DFT results

DD-RSH-CAM predicts that substitutional Mg on the B site (Mg_B) in Al₇BN₈ (Cm) (atomically ordered alloy) has a d_min(Mg–N), q = 0 of 2.02 angstrom, an off-centre displacement of the Mg atom at charge 0 of 0.24 angstrom, a d_min(Mg–N), q = -1 of 2.06 angstrom and an off-centre displacement of the Mg atom at charge -1 of 0.10 angstrom.